Calculated properties

[PBEsol] AgLiH₂O₂ in Pm, no. 6: average nearest-neighbor distance at the 8-coordinate Li site = 2.329 Å